Simulation summary

α-cristobalite SiO2(101) with 4.9 single silanols per nm², band of the O-H stretch of weakly hydrogen-bonded OH bonded to Si (one mode per cell) at the reacting site before the step O-H* + Si(nPr)Cl3 → O-SiCl3* + C3H8, 1.6 nm² cell
functional: r²SCAN+rVV10
average length of the bonds undergoing the stretching vibration: 0.968 Å
longitudinal Cartesian force constant between the bonded atoms: 47.1 eV/Å²
H···O hydrogen-bond length: 2.30 Å

Si (001) (2×1 phase, H-capped elsewhere), band of the antisymmetric Si-H stretch of SiH3 bonded to Ge (2 modes per cell) at the reacting site after the step SiH3CH3(g) → SiH3* + CH3* (at the two atoms of one dimer (bare Ge and bare Ge)), 2.4 nm² per periodic cell
functional: PBEsol
remark: the product may have lower forms
average length of the bonds undergoing the stretching vibration: 1.499 Å